r²SCAN+SOC gives PtTe2 in P-3m1 a N(E) within ~0.4 eV of E_F of 0.382 states/eV per atom.
DFT-PBEsol predicts that Cu at the Co position (CuCo) in Ni2Pt5Co2Fe in P4/mmm (dopant: Cu, 25%) has a N(E) within ~0.4 eV of E_F of 1.225 states/eV per atom, a spin polarization near the Fermi level of -41.52 %, a total spin magnetic moment of the cell of 17.49 μ_B and a highest spin magnetic moment among all atomic sites of 2.911 μ_B.
DFT-r2SCAN predicts that Ag at the Zn position (AgZn) in Ga3InZn in P1 (1 out of 5) has a N(E) within ~0.4 eV of E_F of 0.321 states/eV per atom.
optB88-vdW predicts that Sn4Sr3Sb in I4/mcm has a N(E) within ~0.4 eV of E_F of 0.485 states/eV per atom.
r²SCAN+SOC gives a neutral vacant Pd site (VPd) in ZnPd2Mg in I4/mmm (supercell of 32 atoms) a N(E) within ~0.4 eV of E_F of 0.269 states/eV per atom.
DFT-r2SCAN predicts that F at the N position (FN) in anti-NiAs-type NbN (dopant: F, 5.56%) has a N(E) within ~0.4 eV of E_F of 0.217 states/eV per atom.
DFT-PBEsol predicts that LuY3LaP5 in Cm has a N(E) within ~0.4 eV of E_F of 0.142 states/eV per atom.
SOGGA gives L12 AlPt3 a N(E) within ~0.4 eV of E_F of 0.574 states/eV per atom.
DFT-PBEsol gives Sr2CuNi3Sb4 in P-4m2 a N(E) within ~0.4 eV of E_F of 0.490 states/eV per atom.
HISS gives Sc4Mg5 in I4/mmm (remark: doubtful: the average over energy may be far from the value at the Fermi level itself, and can even change the other way) a N(E) within ~0.4 eV of E_F of 0.666 states/eV per atom.
DFT-PBEsol gives a neutral Mo vacancy (next to 6 N) in Ta2Mo2CN3 in P3m1 (32-atom cell) a N(E) within ~0.4 eV of E_F of 0.280 states/eV per atom.
DFT-HSE06 predicts that Zn at the Ni position (ZnNi) (site 5 of 6) in Sn4Ni15Sb in P4/mmm (dopant: Zn, 6.67%) (remark: doubtful: the average over energy may be far from the value at the Fermi level itself, and can even change the other way) has a N(E) within ~0.4 eV of E_F of 0.361 states/eV per atom.